| Formula | Space group | Case | Theory | Remark | Surface energy [J/m2] |
|---|---|---|---|---|---|
| ordered Sn$_{0.5}$Si$_{0.5}$F$_3$ | R-3m, no. 166 | (12-32) surface | r²SCAN+rVV10 | perhaps lowered by a distortion | 0.41 |